First-principles data

non-crystalline Ga-Zn oxide of metal composition Ga:Zn = 5:1, Ga atom (bonded to 4 O at 1.83 to 1.93 Å), defect-free, quenched sample 8; r2SCAN (remark: such values missed their lab check; a learned potential made the glass; the sign means little, as η is near 1); quadrupole interaction constant C_Q of the ⁷¹Ga nucleus: 18.5 MHz; quadrupolar asymmetry parameter ηQ: 0.95
non-crystalline Ga-Zn oxide of metal composition Ga:Zn = 2:1, Ga atom (bonded to 4 O; 3.54 Å from the defect) at an O vacancy (charge 0; the missing O was bonded to 3 Ga; nearest metals Ga at 1.4 Å, Ga at 1.6 Å, Ga at 2.0 Å, Zn at 3.4 Å and Ga at 3.5 Å); LAK on r2SCAN geometries (remark: such values missed their lab check; a learned potential made the glass; the sign means little, as η is near 1); quadrupole interaction constant C_Q of the ⁷¹Ga nucleus: -7.9 MHz
amorphous In-Ga-Zn-O (In:Ga:Zn = 1:4:1), Ga atom (bonded to 4 O; 3.82 Å from the defect) at interstitial H (charge -1; as a hydroxyl; nearest metals Ga at 2.3 Å, Zn at 2.6 Å, Ga at 2.6 Å, In at 2.8 Å and Zn at 2.9 Å); HSE06 on r2SCAN geometries (remark: such values missed their lab check; a learned potential made the glass; metals trap two of the electrons, and in HSE06 such forms are almost never as stable as charge +1; includes a lasting rearrangement of the glass); quadrupole interaction constant C_Q of the ⁷¹Ga nucleus: -17.9 MHz